DFT results

Q: What does hybrid DFT (HSE06) give for O at an interstitial site in a-InGaZnO₄ (at a site where it rests at charge 0 as a peroxide ion, with O bonded to Ga at 1.95 Å, In at 2.29 Å, and O bonded to Ga at 1.90 Å, Zn at 1.97 Å) (remark: a learned potential made the glass; not checked against measurements, and a related check on crystals missed; the RPA puts such levels lower in energy; one site in one model)?
A: The transition level below conduction band (0/-2) is 0.83 eV.